Computed values

* monoclinic Pt2LaGe2 in P21/c: r²SCAN energy of formation -1.04 eV per atom